Compound  Symmetry  Functional  E(VB) − E(VB−1) [eV]
C14H15NO  Pc, monoclinic  r²SCAN+rVV10  0.00
Li4NiTiO6  C2, monoclinic  r²SCAN+U  0.02
Cs2ThBr4Cl2  C2/m, monoclinic  r²SCAN+rVV10  0.09
NaLiCdBr4  Imma, orthorhombic  r²SCAN+rVV10  0.00